Computed values

Nb3Ru4Ir (space group I4/mmm, No. 139) by DFT-PBEsol => formation enthalpy -0.16 eV/atom
SrZn2Cl4F2 (space group C2/m, No. 12) by DFT (r2SCAN) => formation enthalpy -2.20 eV/atom